Computed values

We ran mBEEF on Ba2OsN2 (I4/mmm, no. 139) and found that its electron effective mass is 0.18 m₀.

We ran r2SCAN on ScInS2 (R3m, no. 160) and found that its electron effective mass is 0.36 m₀.

When Li2Ba7Cd2P12O40 (P-1, no. 2) is calculated with vdW-DF-cx, the electron effective mass is 0.82 m₀.

We ran PBEsol on ScGaNb2O8 (P-1, no. 2) (+3% biaxial strain parallel to (010)) (remark: doubtful) and found that its electron effective mass is 3.04 m₀.

When AlB5N5As (P-6m2, no. 187) is calculated with r2SCAN+D3(BJ), the electron effective mass is 0.09 m₀.

We ran PBEsol on Sr3VN3 (Cmcm, no. 63) and found that its electron effective mass is 0.98 m₀.

We ran r2SCAN+rVV10 on BaNb6O16 (Amm2, no. 38) (remark: doubtful) and found that its electron effective mass is 0.70 m₀.

When Ba2MgBi2 (Cmc2_1, no. 36) ([010] axis strained uniaxially by -2.4%) is calculated with r2SCAN, the electron effective mass is 0.13 m₀.

When C18H4I4N4S4 (P-1) is calculated with GAM (remark: doubtful), the electron effective mass is 2.06 m₀.

We ran SCAN on Ga5Al3TeSe7 (P3m1, no. 156) and found that its electron effective mass is 0.54 m₀.

We ran rev-vdW-DF2 on S8O (Pca21) (at 8 GPa) and found that its electron effective mass is 0.98 m₀.

We ran r2SCAN+D3(BJ) on C7H11NO5 (P-1, no. 2) ([010] axis strained uniaxially by -1%) (remark: doubtful) and found that its electron effective mass is 7.19 m₀.

When α-silver aluminum oxide ([11-20] axis strained uniaxially by -0.75%) is calculated with PBEsol, the electron effective mass is 0.50 m₀.

We ran r2SCAN on ZnSiSb2 (Pna2_1, no. 33) and found that its electron effective mass is 0.31 m₀.

We ran rMS-RPBEl on Cs2AlInC4O12 (P-1, no. 2) (at the lattice parameters of Cs2AlGaC4O12) (remark: doubtful) and found that its electron effective mass is 1.22 m₀.

We ran HSE06 on cubic perovskite strontium tin oxide (+1.5% biaxial strain parallel to (111)) and found that its electron effective mass is 0.22 m₀.

When Sc2Se2Te (Immm, no. 71) (-1% biaxial strain parallel to (001)) is calculated with PBEsol (remark: doubtful: the gap is so narrow that the bands may be inverted), the electron effective mass is 0.40 m₀.

We ran r2SCAN-L on LiSn2Cl5 (P1, no. 1) and found that its electron effective mass is 0.70 m₀.

We ran rVV10 on C7H16F3NO3S (P-1, no. 2) and found that its electron effective mass is 1.17 m₀.

When wolframite indium orthotantalate (P2/c, no. 13) is calculated with r2SCAN, the electron effective mass is 1.05 m₀.

When TiSnPtS6 (R3) (-1% biaxial strain in the (0001) plane) is calculated with rev-vdW-DF2, the electron effective mass is 1.16 m₀.

We ran HLE17 on TiSn2S6 (P-31m) and found that its electron effective mass is 0.67 m₀.

We ran r2SCAN+rVV10 on orthorhombic tin(II) selenide (Pnma, no. 62) (sheared by +1.12% between the [010] and [001] axes) and found that its electron effective mass is 0.22 m₀.

When Ga2Al5Sb7 (R3m, no. 160) is calculated with PBEsol, the electron effective mass is 0.09 m₀.

We ran GFN1-xTB (tight binding) on 2H-tungsten(IV) selenide (P6_3/mmc, no. 194) (sheared by +2.25% between the [11-20] and [1-100] axes) (remark: doubtful) and found that its electron effective mass is 0.58 m₀.

We ran HSE06 on wolframite-type gallium orthotantalate (+3% biaxial strain parallel to (001)) and found that its electron effective mass is 0.86 m₀.

We ran HSE06 on Na6Si2O7 (C2/m) and found that its electron effective mass is 0.59 m₀.

When Mg2ZnHg3O6 (C2/m, no. 12) is calculated with PBEsol, the electron effective mass is 0.43 m₀.

When KLaSn2O6 (I-42m, no. 121) is calculated with optB88-vdW, the electron effective mass is 0.31 m₀.

We ran r2SCAN on Mg2Zn5S7 (R3m, no. 160) and found that its electron effective mass is 0.22 m₀.

We ran GLLB-SC on CO2 (R-3m) and found that its electron effective mass is 0.84 m₀.

When Ca4HgSe5 (R-3m, no. 166) is calculated with r2SCAN, the electron effective mass is 0.81 m₀.